[LDA on r2SCAN geometries] aluminium nitride in P6_3mc, I2 stacking fault on (0001), 2% in-plane biaxial tension (strain) (remark: not checked against measurements): fault energy per unit area = 274 mJ/m²
[PBEsol] periclase (magnesium monoxide), N_i diffusion, path: the lowest for long-range travel, charge -1 (remark: a rival form or path lies close; not checked against measurements): lowest principal value of the elastic dipole difference, saddle point minus orientation-averaged ground state (positive = expansive) = -6.9 eV, ΔP2 (ΔP1 ≤ ΔP2 ≤ ΔP3), principal values of the saddle-point elastic dipole minus the orientation-averaged ground-state dipole, positive = expansive = 0.6 eV, largest principal value of the saddle-point elastic dipole tensor relative to the orientationally averaged ground-state dipole tensor (positive for lattice expansion) = 10.4 eV
[transition-state theory on r2SCAN+rVV10] W (110), bare, H2 adsorbed on a full inhibitor layer of hexafluoroacetylacetone (enol) (bound by Hhfac → C5HO2F6* + ½ H2; 2.0 per nm²), 1.48 nm² supercell (remark: this method missed its lab check on layers' densities and losses; the adsorbed molecule has a nearly broken bond): Arrhenius Ea for molecular desorption at 250 °C = 0.60 eV, base-10 logarithm of the Arrhenius A factor for non-dissociative desorption in s⁻¹ at 250 °C = 15.1, log10 of the first-order rate constant for molecular desorption in s⁻¹ at 150 °C = 8.0, log10 of the first-order rate constant for molecular desorption in s⁻¹ at 250 °C = 9.4, log10 of the first-order rate constant for molecular desorption in s⁻¹ at 350 °C = 10.3, log10 of the first-order rate constant for molecular desorption in s⁻¹ at 450 °C = 10.9
[RPBE//rev-vdW-DF2] Ru(chd)(CO)3 adsorbed on Ru(10-11), chd: 1,3-cyclohexadiene (remark: the same calculation in rev-vdW-DF2 missed its lab check on binding energies; some starts fell apart, so it may be short-lived): Gibbs free energy change on adsorption (harmonic) at 200 °C and 10 Pa = -0.13 eV, Gibbs free energy change on adsorption (harmonic) at 300 °C and 10 Pa = 0.19 eV, Gibbs free energy change on adsorption (harmonic) at 400 °C and 10 Pa = 0.51 eV